{"compound": "adsorbate-free Ni(111) surface", "system": "ordered monolayer of the phosphonic acid C18H39O3P (R-PO(OH)2 → RPO3* + H2, R = octadecyl), coverage 4.81 molecules nm⁻², 1 per surface cell", "method": "BEEF-vdW on rev-vdW-DF2 geometries", "remark": "this kind of calculation missed its lab check; such changes were mostly too negative", "coating-induced work function change [eV]": -0.98}
{"compound": "adsorbate-free rutile-type TiO2(110)", "system": "ordered monolayer of the alcohol C8H18O (R-OH → RO* + H*, R = octyl, H* on a surface anion), coverage 2.61 molecules nm⁻², 1 per surface cell", "method": "optB88-vdW on rev-vdW-DF2 geometries", "remark": "this kind of calculation missed its lab check; sensitive to the slab's thickness; such changes were mostly too negative", "coating-induced work function change Δφ from the vacuum level shift under flat-band conditions [eV]": -1.34}
{"compound": "adsorbate-free monoclinic ZrO2(-111) surface", "system": "ordered monolayer of the phosphonic acid C7H9O3P (R-PO(OH)2 → RPO3H* + H*, R = benzyl, H* on a surface anion), coverage 2.25 molecules nm⁻², 1 per surface cell", "method": "optB88-vdW on rev-vdW-DF2 geometries", "remark": "this kind of calculation missed its lab check; such changes were mostly too negative; protons moved, so the layer isn't quite the equation's product", "coating-induced work function change Δφ from the vacuum level shift under flat-band conditions [eV]": -0.67}
{"compound": "bare rutile SnO2(110)", "system": "ordered monolayer of the carboxylic acid C3H6O2 (R-COOH → RCOO* + H*, R = ethyl, H* on a surface anion), 2.33 molecules per nm², 1 per cell", "method": "optB88-vdW on rev-vdW-DF2 geometries", "remark": "this kind of calculation missed its lab check; sensitive to the slab's thickness; such changes were mostly too negative", "coating-induced work function change Δφ from the vacuum level shift under flat-band conditions [eV]": -2.16}
{"compound": "bare (0001) surface of α-Al2O3", "system": "ordered monolayer of the phosphonic acid C7H9O3P (R-PO(OH)2 → RPO3H* + H*, R = benzyl, H* on a surface anion), coverage 5.11 molecules nm⁻², 2 per surface cell", "method": "optB88-vdW on rev-vdW-DF2 geometries", "remark": "this kind of calculation missed its lab check; such changes were mostly too negative; protons moved, so the layer isn't quite the equation's product; the molecules pull a cation off the surface, and may etch it", "coating-induced work function change Δφ from the vacuum level shift under flat-band conditions [eV]": -0.79}
{"compound": "bare Al(111)", "system": "ordered monolayer of the phosphonic acid C8H19O3P (R-PO(OH)2 → RPO3* + H2, R = octyl), 4.84 molecules per nm², 1 per cell", "method": "r2SCAN+rVV10 on rev-vdW-DF2 geometries", "remark": "this kind of calculation missed its lab check; such changes were mostly too negative; a thicker slab binds a little more weakly; the molecules pull a cation off the surface, and may etch it", "coating-induced work function change [eV]": -1.90}
{"compound": "bare tetragonal SrTiO3(001), TiO2-ended", "system": "ordered monolayer of the amine C6H7N (R-NH2 → RNH2*, R = phenyl), coverage 2.2 molecules nm⁻², 2 per surface cell", "method": "rev-vdW-DF2", "remark": "this kind of calculation missed its lab check; such changes were mostly too negative", "coating-induced work function change Δφ from the vacuum level shift under flat-band conditions [eV]": -1.27}
{"compound": "adsorbate-free Ir(111) surface", "system": "ordered monolayer of the sulfonic acid C8H18O3S (R-SO3H → RSO3* + ½ H2, R = octyl), coverage 5.24 molecules nm⁻², 1 per surface cell", "method": "rev-vdW-DF2", "remark": "this kind of calculation missed its lab check; such changes were mostly too negative", "coating-induced work function change [eV]": -3.57}